AsB [#186], H<sub>i</sub>
functional: the study of a defect (r2SCAN+rVV10, against HSE06's band edges)
defect formation energy E<sub>f</sub> (E<sub>F</sub> at midgap, most favorable chemical potentials): 3.03 eV